DFT results

According to r²SCAN+U, manganite (manganese(III) oxide hydroxide) has an effective mass of electrons of 2.40 m_0.